Computed values

We ran MS-PBEl on PuTa2Rh9 [P-3m1] (remark: doubtful: it includes the strain energy of another functional's geometry) and found that its enthalpy of mixing ΔH_mix from the Pm-3m end members PuRh3 and TaRh3 is -71.52 meV atom⁻¹.